{"compound": "amorphous indium gallium zinc oxide with an atomic ratio of In:Ga:Zn = 2:2:1", "system": "In atom (bonded to 6 O; 3.47 Å from the defect) at interstitial H (charge +1; as a hydroxyl; nearest metals Ga at 2.3 Å, Ga at 2.5 Å, Ga at 2.6 Å, In at 2.7 Å and In at 3.5 Å)", "method": "LAK on r²SCAN geometries", "remark": "such values missed their lab check, which had only other elements; a learned potential made the glass; includes a lasting rearrangement of the glass", "quadrupole coupling constant C_Q of ¹¹⁵In [MHz]": -198}
{"compound": "In2O3 (amorphous)", "system": "In atom (bonded to 6 O; 2.74 Å from the defect) at interstitial H (charge -1; as a hydroxyl; nearest metals In at 2.3 Å, In at 2.6 Å, In at 2.7 Å, In at 2.8 Å and In at 3.0 Å)", "method": "r2SCAN meta-GGA", "remark": "such values missed their lab check, which had only other elements; a learned potential made the glass; it may ionize in a larger cell; metals trap two of the electrons, and in HSE06 such forms are almost never as stable as charge +1; includes a lasting rearrangement of the glass", "quadrupole coupling constant C_Q of ¹¹⁵In [MHz]": 324, "asymmetry parameter of the nuclear quadrupole interaction": 0.32}
{"compound": "InGaZnO4 (amorphous)", "system": "In atom (bonded to 6 O at 2.07 to 2.43 Å), defect-free, melt-quenched sample 8", "method": "r²SCAN with semicore states", "remark": "such values missed their lab check, which had only other elements; a learned potential made the glass", "quadrupole coupling constant C_Q of ¹¹⁵In [MHz]": -298}
{"compound": "amorphous indium gallium zinc oxide with an atomic ratio of In:Ga:Zn = 2:1:3", "system": "In atom (with a share of the trapped electrons; neighbours O at 2.09, 2.16, 2.29 and 2.58 Å; nearest metal In at 2.76 Å; 2.74 Å from the defect) at an O vacancy holding one H (charge -1; as H on metal; the missing O was bonded to 1 In and 2 Zn; nearest metals Zn at 1.9 Å, Zn at 2.2 Å, In at 2.4 Å, In at 2.8 Å and Zn at 3.1 Å)", "method": "r2SCAN meta-GGA", "remark": "such values missed their lab check, which had only other elements; a learned potential made the glass; it may ionize in a larger cell; metals trap two of the electrons, and in HSE06 such forms are almost never as stable as charge +1", "quadrupole coupling constant C_Q of ¹¹⁵In [MHz]": 328, "asymmetry parameter of the nuclear quadrupole interaction": 0.76}
{"compound": "amorphous indium gallium zinc oxide with an atomic ratio of In:Ga:Zn = 10:1:1", "system": "In atom (bonded to 5 O at 2.06 to 2.13 Å), defect-free, melt-quenched sample 1", "method": "LAK on r²SCAN geometries", "remark": "such values missed their lab check, which had only other elements; a learned potential made the glass", "quadrupole coupling constant C_Q of ¹¹⁵In [MHz]": 248}
{"compound": "amorphous indium gallium zinc oxide with an atomic ratio of In:Ga:Zn = 2:1:1", "system": "In atom (with a share of the trapped electrons; neighbours O at 2.18, 2.20, 2.22 and 2.23 Å; nearest metal In at 3.09 Å; 2.04 Å from the defect) at an O vacancy (charge 0; the missing O was bonded to 3 In and 1 Zn; nearest metals In at 1.8 Å, In at 2.0 Å, Zn at 2.1 Å, In at 2.6 Å and Ga at 3.3 Å)", "method": "HSE06 on r²SCAN geometries", "remark": "such values missed their lab check, which had only other elements; a learned potential made the glass", "quadrupole coupling constant C_Q of ¹¹⁵In [MHz]": 148, "asymmetry parameter of the nuclear quadrupole interaction": 0.80}
{"compound": "amorphous In-Ga-O with In:Ga = 3:1", "system": "In atom (bonded to 6 O; 3.40 Å from the defect) at interstitial H (charge -1; as H on metal; nearest metals In at 1.7 Å, Ga at 2.3 Å, In at 3.0 Å, Ga at 3.2 Å and Ga at 3.2 Å)", "method": "HSE06 on r²SCAN geometries", "remark": "such values missed their lab check, which had only other elements; a learned potential made the glass; the structure isn't a minimum in HSE06; usually not the lowest form at this charge; includes a lasting rearrangement of the glass", "quadrupole coupling constant C_Q of ¹¹⁵In [MHz]": 157}
{"compound": "amorphous indium gallium zinc oxide with an atomic ratio of In:Ga:Zn = 3:1:2", "system": "In atom (neighbours O at 2.09, 2.10, 2.16, 2.17, 2.37 and 2.41 Å; nearest metal Ga at 3.14 Å; 2.84 Å from the defect) at interstitial H (charge +1; as a hydroxyl; nearest metals Ga at 2.7 Å, In at 2.8 Å, In at 2.8 Å, In at 2.8 Å and Zn at 2.9 Å)", "method": "HSE06 on r²SCAN geometries", "remark": "such values missed their lab check, which had only other elements; a learned potential made the glass; includes a lasting rearrangement of the glass", "quadrupole coupling constant C_Q of ¹¹⁵In [MHz]": 341, "asymmetry parameter of the nuclear quadrupole interaction": 0.20}
{"compound": "amorphous indium gallium zinc oxide with an atomic ratio of In:Ga:Zn = 5:1:3", "system": "In atom (bonded to 6 O; to 5 O without the defect; 3.87 Å from the defect) at an O vacancy (charge 0; the missing O was bonded to 1 Ga and 2 Zn; nearest metals Ga at 1.6 Å, Zn at 1.7 Å, Zn at 1.8 Å, In at 3.0 Å and Ga at 3.4 Å)", "method": "LAK on r²SCAN geometries", "remark": "such values missed their lab check, which had only other elements; a learned potential made the glass", "quadrupole coupling constant C_Q of ¹¹⁵In [MHz]": -172}
{"compound": "amorphous In-Ga-O with In:Ga = 2:1", "system": "In atom (neighbours O at 2.12, 2.16, 2.16, 2.19, 2.29 and 2.39 Å; nearest metal Ga at 3.13 Å; 2.61 Å from the defect) at interstitial H (charge +1; as a hydroxyl; nearest metals In at 2.4 Å, In at 2.6 Å, In at 2.7 Å, In at 2.7 Å and Ga at 2.9 Å)", "method": "LAK on r²SCAN geometries", "remark": "such values missed their lab check, which had only other elements; a learned potential made the glass", "quadrupole coupling constant C_Q of ¹¹⁵In [MHz]": 230, "asymmetry parameter of the nuclear quadrupole interaction": 0.51}
{"compound": "amorphous In-Ga-Zn oxide (In:Ga:Zn = 1:1:2)", "system": "In atom (with a share of the trapped electrons; neighbours O at 2.10, 2.10, 2.12 and 2.13 Å; nearest metal In at 2.93 Å; 2.44 Å from the defect) at an O vacancy (charge 0; the missing O was bonded to 2 In and 1 Ga; nearest metals In at 2.0 Å, In at 2.4 Å, Ga at 2.6 Å, Zn at 3.1 Å and In at 3.8 Å)", "method": "LAK on r²SCAN geometries", "remark": "such values missed their lab check, which had only other elements; a learned potential made the glass", "quadrupole coupling constant C_Q of ¹¹⁵In [MHz]": 94, "asymmetry parameter of the nuclear quadrupole interaction": 0.25}
{"compound": "amorphous In-Ga-Zn oxide (In:Ga:Zn = 4:2:3)", "system": "In atom (bonded to 6 O; 3.79 Å from the defect) at an O vacancy holding one H (charge -1; as H on metal; the missing O was bonded to 1 In, 1 Ga and 1 Zn; nearest metals Ga at 1.4 Å, In at 1.8 Å, Zn at 2.2 Å, In at 3.2 Å and Zn at 3.3 Å)", "method": "LAK on r²SCAN geometries", "remark": "such values missed their lab check, which had only other elements; a learned potential made the glass; it may ionize in a larger cell; metals trap two of the electrons, and in HSE06 such forms are almost never as stable as charge +1", "quadrupole coupling constant C_Q of ¹¹⁵In [MHz]": 228}
{"compound": "amorphous indium gallium zinc oxide with an atomic ratio of In:Ga:Zn = 4:1:1", "system": "In atom (bonded to 6 O at 2.09 to 2.34 Å), defect-free, melt-quenched sample 4", "method": "HSE06 on r²SCAN geometries", "remark": "such values missed their lab check, which had only other elements; a learned potential made the glass", "quadrupole coupling constant C_Q of ¹¹⁵In [MHz]": -171}
{"compound": "amorphous In-Ga-O with In:Ga = 1:1", "system": "In atom (bonded to 5 O; to 6 O without the defect; 2.49 Å from the defect) at an O vacancy (charge 0; the missing O was bonded to 4 In; nearest metals In at 1.7 Å, In at 2.1 Å, In at 2.5 Å, In at 2.6 Å and Ga at 3.8 Å)", "method": "LAK on r²SCAN geometries", "remark": "such values missed their lab check, which had only other elements; a learned potential made the glass; includes a lasting rearrangement of the glass", "quadrupole coupling constant C_Q of ¹¹⁵In [MHz]": 208}
{"compound": "amorphous indium gallium zinc oxide with an atomic ratio of In:Ga:Zn = 3:1:1", "system": "In atom (bonded to 6 O; to 5 O without the defect; 3.97 Å from the defect) at an O vacancy (charge +2; the missing O was bonded to 2 In and 2 Zn; nearest metals Zn at 2.2 Å, In at 2.4 Å, In at 2.5 Å, Zn at 2.7 Å and Ga at 3.4 Å)", "method": "r2SCAN meta-GGA", "remark": "such values missed their lab check, which had only other elements; a learned potential made the glass", "quadrupole coupling constant C_Q of ¹¹⁵In [MHz]": -254, "asymmetry parameter of the nuclear quadrupole interaction": 0.36}
{"compound": "amorphous In-Ga-Zn oxide (In:Ga:Zn = 1:2:1)", "system": "In atom (bonded to 6 O; 3.46 Å from the defect) at interstitial H (charge -1; as a hydroxyl; nearest metals Zn at 2.5 Å, Zn at 2.5 Å, Zn at 2.5 Å, Ga at 3.2 Å and Ga at 3.2 Å)", "method": "r2SCAN meta-GGA", "remark": "such values missed their lab check, which had only other elements; a learned potential made the glass; metals trap two of the electrons, and in HSE06 such forms are almost never as stable as charge +1; includes a lasting rearrangement of the glass", "quadrupole coupling constant C_Q of ¹¹⁵In [MHz]": -187, "asymmetry parameter of the nuclear quadrupole interaction": 0.52}